DFT results

AlCr2O6Sc (R3), under uniaxial strain of +1.6% in the [0001] direction, other dimensions fixed; DFT-HSE06; largest local magnetic moment (spin contribution) 2.628 Bohr magnetons
α-O4TeV (P21/c), (100) in-plane biaxial strain of +0.5%; HSEsol; largest local magnetic moment (spin contribution) 1.026 Bohr magnetons